Computed values

Si5C (I-4m2), +2.25% biaxial strain in the (001) plane, other dimensions held by LDA -> density of states within about 0.2 eV of the Fermi energy 0.041 states/eV per atom